Calculated properties

Calculations on Hf3Pt2CuInGe2 [P3m1] with r²SCAN yield an average volume per atom of 19.4 Å³ per atom.
With r²SCAN, we obtain for NbRh4Sb [I4/mmm] an average volume per atom of 17.8 Å³ per atom.